When monoclinic Bi2P2Te4IBr3 [Cm, monoclinic] is calculated with r²SCAN+D3(BJ), the mean I–neighbor distance (3 nearest neighbors) is 3.233 Å and the mean Br–neighbor distance (3 nearest neighbors) is 3.071 Å.

When monoclinic Ca2CdIBr5 [Cm, monoclinic] is calculated with r²SCAN+D3(BJ), the mean I–neighbor distance (3 nearest neighbors) is 3.009 Å and the mean Br–neighbor distance (3 nearest neighbors) is 2.874 Å.

We ran r²SCAN+rVV10 on monoclinic Cd2MnICl5 [Cm, monoclinic] and found that its mean I–neighbor distance (3 nearest neighbors) is 2.888 Å and its mean Cl–neighbor distance (3 nearest neighbors) is 2.622 Å.

We ran r²SCAN+D3(BJ) on Ca2CdI6 [C2/m] and found that its mean I–neighbor distance (3 nearest neighbors) is 3.088 Å.